Compound  Case  Functional  Remark  ΔH(298 K) relative to separated reactants [kJ mol⁻¹]
the reactant complex of the gas-phase protolysis Cu(acac)2 + HN(CH3)2 → Cu(N(CH3)2)(acac) + Hacac  doublet; Hacac: acetylacetone (enol), acac: acetylacetonate  PBE0-D3(BJ)//ωB97X-D3(BJ)  not checked against measurements  -49.2
pre-reaction complex of the gas-phase ligand exchange TiH₃Br + BH₃ → TiH₄ + BH₂Br  multiplicity: singlet  PBE0-D3(BJ)//ωB97X-D3(BJ)  not checked against measurements  -261.6